Calculated properties

thermal AB-cycle ALD of NbSi₂ (A = Nb(CH₃)₃Cl₂, B = SiH₃N(CH₃)₂) on Si-terminated NbSi₂(101̄2), doses: 10 Pa for 2 s then 100 Pa for 10 s, with 5 s purges by a mean-field microkinetic model on r2SCAN+rVV10//rev-vdW-DF2 (worse than guessing on published processes) (remark: this model missed its lab check; the model has no sink for the precursor's carbon, so any that stays limits growth; some by-products' volatility is assumed; saturation is unsure, as dense layers rebuild the surface; no growth of NbSi2, with solid C favoured; that may be false, as this functional puts deposition too far uphill; not yet steady) => net Nb growth per cycle (400 °C) 0.023 atoms/nm², net Si growth per cycle (400 °C) 0.047 atoms/nm²
clean Ir(111) surface, surface Ir atom (bonded to 9 Ir, and to Cl and Al of the adsorbate; 0.1 Å above the adsorbate-free surface's top heavy atom) beside the adsorbed product of the step AlCl3 → AlCl2* + Cl*, adsorbed at a surface density of 0.98 × 10¹⁴ per cm² by RPBE ΔSCF on r2SCAN+rVV10 geometries (remark: its lab check passed, but had no case like this; the product may have lower forms) => core-level Ir 4f7/2 binding energy (from the Fermi level, calibrated to one measured line) 60.51 eV, core-level Ir 4f7/2 binding-energy shift (relative to the substrate's own line) -0.30 eV
amorphous Ga-Zn oxide (Ga:Zn = 1:5), Zn atom (bonded to 3 O; 3.89 Å from the defect) at an O vacancy (charge +2; the missing O was bonded to 4 Zn; nearest metals Zn at 1.9 Å, Zn at 2.4 Å, Zn at 2.7 Å, Zn at 2.8 Å and Ga at 3.1 Å) by HSE06 on r2SCAN geometries (remark: such values missed their lab check; a learned potential made the glass; includes a lasting rearrangement of the glass) => quadrupole coupling C_Q of ⁶⁷Zn 53.4 MHz
the reaction Rh(CH2CHCH2)3(g) + 3/2 Al(CH3)2Cl(g) → RhAl(s) + 1/2 AlCl3(g) + 3 CH3CHCH2(g) + 3/2 C2H2(g) + 3/2 H2(g) by CCSD(T) with measured sublimation enthalpies and rev-vdW-DF2's formation energy of the solid => reaction enthalpy at 298 K 0.35 eV